First-principles data

compound  symmetry  system  functional  result
hcp Al  P63/mmc  -  GGA-PBEsol  softest optical mode frequency at q = 0 (negative if unstable) 145.3 cm-1
monoclinic In2GaAlS5O  Cm  -  SevenNet-l3i5 (machine-learned potential)  softest optical mode frequency at q = 0 (negative if unstable) 41.74 cm-1
rhombohedral Sb2SSeTe  R3m  -  PET-OMAD-S+D3(BJ) (machine-learned potential)  softest optical mode frequency at q = 0 (negative if unstable) 57.73 cm-1
MgZnF4  Cmmm  +4.5% shear strain between [010] and [001]  GGA-PBE  softest optical mode frequency at q = 0 (negative if unstable) 76.73 cm-1; orientationally averaged electronic relative permittivity ε_r,∞ 2.219
rhombohedral Al2AsSb  R3m  +0.75% isotropic strain within the (0001) plane  LDA  softest optical mode frequency at q = 0 (negative if unstable) 56.91 cm-1
trigonal GaAlP2  P3m1  P = 2 GPa  SevenNet-l3i5+D3(BJ) (machine-learned potential)  softest optical mode frequency at q = 0 (negative if unstable) 93.50 cm-1
tetragonal AuTlTe2  I-4m2  -2.25% isotropic strain within the (001) plane  GGA-PBEsol  softest optical mode frequency at q = 0 (negative if unstable) 40.48 cm-1
Na4SSe  P4/mmm  +1% biaxial strain in the (001) plane  PET-MAD-S 1.6 (machine-learned potential)  softest optical mode frequency at q = 0 (negative if unstable) 115.1 cm-1